DFT results

amorphous InGaZnO$_{4}$ with 6.9 OH groups/nm², In atom (bonded to 2 O of the surface) of intact adsorbed InCp, surface coverage 0.86 nm⁻² by HSE06 ΔSCF on r2SCAN+rVV10 geometries (remark: its lab check passed, but had no case like this; one small patch, and a learned potential made the glass; the surface is metastable, as it has a lower form; partly dissociated, with a bond stretched by over 18%) → In 3d5/2 CLS relative to the substrate component 0.54 eV
amorphous SiO2 with 4.1 OH per nm², reaction O-H* + CoCp2 → O-Co(C5H5)* + CpH (CoCp2 = bis(cyclopentadienyl)cobalt) at a full inhibitor layer of bis(dimethylamino)dimethylsilane (bound by SiMe2(NMe2)2 + H* → SiC4H12N* + C2H7N; 2.1 per nm²), less one molecule per cell,, 1.45 nm² cell by optB88-vdW//r2SCAN+rVV10 (remark: not checked against measurements; from a constrained structure, not a true saddle; one patch of a glass that a learned potential made; the reference layer relaxed to a lower form; the slab has a lower form) → apparent barrier (transition state vs. separated reactants) 0.34 eV, reaction barrier from the adsorbed state 1.28 eV, change in transition-state energy due to the inhibitor (inhibited − uninhibited, most favorable site on each) 0.60 eV
a single Zn adatom on Si(111), with one H on each top Si atom, unreacted with the surface by rev-vdW-DF2 (remark: the same calculation in r2SCAN+rVV10 missed its lab check) → energy required to remove the adatom from the surface to vacuum as a free atom 0.10 eV
GeAsSe (Pnna, No. 52), interstitial phosphorus atom by r2SCAN+rVV10 with HSE06 band edges (remark: a lower state may be missing; such peaks were too low in GaN) → photoluminescence peak energy for radiative recombination of a conduction-band electron with the defect in charge state 0 0.96 eV